Computed values

1. Hf6Zn6O [Fd-3m]: r2SCAN meta-GGA Fermi-level DOS including spin-orbit effects 0.79 per eV per atom, SOC-corrected cohesive energy 4.36 eV/atom
2. SrGaH5 [Pnma]: r2SCAN meta-GGA phonon cutoff frequency 1933 1/cm, highest LO phonon frequency at Γ 1933 1/cm, mean vibrational frequency 744 1/cm, first-moment Debye temperature 1428 K, widest phononic band gap 778 1/cm, vibrational zero-point energy 138.4 meV/atom